Calculations on the (0001) face of Ti3Mo2 intermetallic in R-3m (13.7 Å slab) with N12 yield a calculated band gap E_g of 0.0 eV.
With PBEsol, we obtain for strontium-site sodium (Na(Sr)) in SrO2 (strontium oxide) in Cmcm (1/16 substitution) a lattice parameter a of 5.139 Å, a cell parameter along the b axis of 8.153 Å, a lattice parameter c of 4.856 Å, an avg. dopant–NN distance (8 neighbors) of 2.542 Å and a volume change per atom of -0.401 %.
Calculations on the (11-20) surface of Cd2HgSSe2 in P3m1 (6.4 Å film) with HSE06 yield a valence band maximum below the vacuum level of 6.1 eV.
Calculations on Co4In3Sn4Pb intermetallic in Amm2 with r²SCAN yield a density of states N(E) averaged over approximately E_F ± 0.4 eV of 0.689 states/eV per atom and an alloy formation enthalpy from the P4/mbm parent compounds CoInSn and CoSnPb of 6.050 meV per atom.
Calculations on the (100) face of RhPd8 intermetallic in I4/mmm (8.2 Å slab) with HSE06 yield a calculated band gap E_g of 0.0 eV.
With PBEsol+D3(BJ), we obtain for cadmium-site silver (Ag(Cd)) in Na2YbCdSb2 (sodium ytterbium cadmium antimonide) in Pmc2_1 (1/4 substitution) (remark: doubtful; 4f moments left out) a total spin magnetic moment of the cell of 0.002 Bohr magnetons and a maximum spin magnetic moment on a single atom of 0.000 Bohr magnetons.
With PBEsol, we obtain for the (010) surface of LaRu2AlO6 in Pmn21 (11.1 Å film) a density of states N(E) averaged over approximately E_F ± 0.2 eV of 0.736 states/eV per atom.
With TM, we obtain for VSnS4 (vanadium tin sulfide) in Imma a density of states N(E) averaged over approximately E_F ± 0.4 eV of 0.460 states/eV per atom, a spin polarization P close to the Fermi level of 73.65 % and a maximum spin magnetic moment on a single atom of 1.123 Bohr magnetons.
Calculations on niobium-site silicon (Si(Nb)) in NbO (niobium oxide) in Pm-3m (1/12 substitution) with HSE06 yield a density of states N(E) averaged over approximately E_F ± 0.4 eV of 0.228 states/eV per atom.
With r2SCAN+rVV10, we obtain for CrMoAs2P2 in Cm a cell volume per atom of 15 Å^3/atom.
With MACE-MPA-0 (machine-learned potential), we obtain for the (10-10) face of Ti2CSb in P6_3/mmc (8.3 Å slab) a specific surface energy of 1.9 J/m^2.
Calculations on Zr6AlCrO2 (zirconium aluminum chromium oxide) in Amm2 with r²SCAN yield a crystallographic density D_x of 6.480 g/cc, a mean nearest-neighbor separation of 2.395 Å, a lattice parameter a of 8.830 Å, a cell parameter along the b axis of 3.351 Å, a lattice parameter c of 11.40 Å and an average distance d_avg from Al to the 8 nearest atoms of 2.876 Å.